Crystal & Symmetry & System & Method & Result \\
\hline
FeMnNi$_{4}$Pt$_{2}$ & P$\bar{4}$m2 & SL with (m, n) = (1, 1) & OFR2 & N(E) within ~0.4 eV of E$_{F}$ 1.012 states/eV per atom; spin polarization P close to the Fermi level -32.53 %; maximum site-projected spin moment 3.594 μ_B \\
HfLi2AgAuHg & Pc & 2 + 2 superlattice & HISS & N(E) within ~0.4 eV of E$_{F}$ 0.295 states/eV per atom \\
GeHf$_{2}$Ru$_{2}$Si & P$\bar{6}$m2 & SL with (m, n) = (1, 1) & HSE06 hybrid DFT & N(E) within ~0.4 eV of E$_{F}$ 0.452 states/eV per atom \\
AlB$_{4}$In & Pmma & SL with (m, n) = (2, 2) & LDA (VWN) & N(E) within ~0.4 eV of E$_{F}$ 0.165 states/eV per atom \\
tetragonal Mo2B & I4/mcm & - & TM & N(E) within ~0.4 eV of E$_{F}$ 0.640 states/eV per atom \\
InNi$_{2}$Y & Pmma & - & DFT (PBEsol) & N(E) within ~0.4 eV of E$_{F}$ 0.684 states/eV per atom; VRH shear modulus G 50.31 GPa; aggregate Young's modulus Y (VRH) 129.7 GPa; isotropic Poisson ratio (VRH) 0.289; isotropic aggregate V$_{P}$ 4.681 km s⁻¹; polycrystalline shear wave velocity 2.549 km s⁻¹ \\
Y4Ru2Zn2BC & P4/mmm & 1 + 1 superlattice & WC & N(E) within ~0.4 eV of E$_{F}$ 0.489 states/eV per atom \\
orthorhombic iridium monosilicide & - & - & HSE06 hybrid DFT & N(E) within ~0.4 eV of E$_{F}$ 0.292 states/eV per atom \\